## MgAs2Te4 in R-3m
vdW-DF-cx results
density: 5.96 g/cm³
energy above the convex hull of competing phases: 30 meV atom⁻¹

## TiSnO4 in Pca21
r²SCAN results
density: 5.46 g/cm³
cohesive energy Ec: 5.76 eV/atom

## orthorhombic AlCu6Si in Pmm2
r²SCAN results
density: 7.66 g/cm³
energy above the convex hull of competing phases: 12 meV atom⁻¹
cohesive energy Ec: 4.08 eV/atom
electronic density of states at the Fermi level N(EF): 0.27 per eV per atom

## trigonal Ti6Sb2N in P-3m1
r²SCAN results
density: 6.28 g/cm³
energy above the convex hull of competing phases: 40 meV atom⁻¹
cohesive energy Ec: 5.02 eV/atom
electronic density of states at the Fermi level N(EF): 0.94 per eV per atom

## orthorhombic beryllium tetraboride in Immm, spin polarisation off
r²SCAN results
density: 2.43 g/cm³
cohesive energy Ec: 5.46 eV/atom
electronic density of states at the Fermi level N(EF): 0.173 per eV per atom
experiment: BeB4 (tetragonal): density = 2.57 g/cm³ (300 K, pycnometric)

## rhombohedral yttrium(III) sulfide in R-3c
r2SCAN+rVV10 results
density: 3.62 g/cm³
energy above the convex hull of competing phases: 31 meV atom⁻¹
cohesive energy Ec: 5.98 eV/atom
experiment: Y2S3 (P21/m): cohesive energy = 5.91 eV per atom (heats of formation); Y2S3 (δ, P21/m): density = 3.87 g/cm³

## rhombohedral SnTi2CaO6 in R3
r²SCAN results
density: 4.88 g/cm³
energy above the convex hull of competing phases: 92 meV atom⁻¹
cohesive energy Ec: 6.09 eV/atom

## rhombohedral CrSi12As6 in R-3, spin polarisation off
r²SCAN results
density: 3.40 g/cm³
cohesive energy Ec: 3.77 eV/atom
electronic density of states at the Fermi level N(EF): 0.191 per eV per atom

## rhombohedral Sn2Li2Te3 in R-3m
r2SCAN+rVV10 results
density: 5.36 g/cm³
energy above the convex hull of competing phases: 24 meV atom⁻¹
cohesive energy Ec: 3.17 eV/atom

## orthorhombic PtPS in Pbcn
rev-vdW-DF2 results
density: 7.62 g/cm³
energy above the convex hull of competing phases: 36 meV atom⁻¹

## trigonal Nb3TeIBr3Cl3 in P3m1
r2SCAN+rVV10 results
density: 4.92 g/cm³
energy above the convex hull of competing phases: 37 meV atom⁻¹
cohesive energy Ec: 4.16 eV/atom

## Mg2Zr4Pt4Sn5 in R3m
r²SCAN results
density: 8.84 g/cm³
energy above the convex hull of competing phases: 90 meV atom⁻¹
cohesive energy Ec: 5.23 eV/atom

## MgGeSe3 in C2/m
r²SCAN results
density: 4.52 g/cm³
energy above the convex hull of competing phases: 106 meV atom⁻¹
cohesive energy Ec: 3.32 eV/atom

## Zn2SnSiN4 in Pmn21
r²SCAN results
density: 5.90 g/cm³
cohesive energy Ec: 4.26 eV/atom

## orthorhombic WInO4 in Cmmm
r2SCAN+U results
density: 8.29 g/cm³
energy above the convex hull of competing phases: -34 meV atom⁻¹

## trigonal AlB2P2N in P3m1
r²SCAN results
density: 3.02 g/cm³
cohesive energy Ec: 5.38 eV/atom

## orthorhombic InKSb4 in Fdd2
r²SCAN results
density: 5.11 g/cm³
energy above the convex hull of competing phases: 77 meV atom⁻¹
cohesive energy Ec: 2.48 eV/atom

## triclinic KNa4Ca4As4O16F in P1
r²SCAN results
density: 3.57 g/cm³
energy above the convex hull of competing phases: 19 meV atom⁻¹
cohesive energy Ec: 4.70 eV/atom

## tetragonal beryllium tungstate in I4_1/amd
r²SCAN results
density: 7.91 g/cm³
energy above the convex hull of competing phases: 97 meV atom⁻¹
cohesive energy Ec: 6.29 eV/atom

## YCoC in P4/mmm
r²SCAN results
density: 5.77 g/cm³
energy above the convex hull of competing phases: 72 meV atom⁻¹
cohesive energy Ec: 5.78 eV/atom
electronic density of states at the Fermi level N(EF): 0.22 per eV per atom

## tetragonal barium calcium tungstate in I4/m
r2SCAN+U results
density: 6.65 g/cm³
energy above the convex hull of competing phases: -71 meV atom⁻¹

## orthorhombic BeKHCl2 in Pnma
r²SCAN results
density: 1.72 g/cm³
energy above the convex hull of competing phases: 28 meV atom⁻¹
cohesive energy Ec: 3.34 eV/atom

## monoclinic BiZn(OH)Te2·5H2O in Cm
optB86b-vdW results
density: 3.63 g/cm³
energy above the convex hull of competing phases: 34 meV atom⁻¹

## trigonal AsSe2 in P-3m1
rev-vdW-DF2 results
density: 5.66 g/cm³
energy above the convex hull of competing phases: 95 meV atom⁻¹
electronic density of states at the Fermi level N(EF): 0.67 per eV per atom